Calculated properties

## CaYPt2(110) slab (P4/mmm), 9.8 Å thin film
HSE06 results
remark: doubtful: it includes the strain energy of another functional's geometry
surface energy: 0.9 J/m²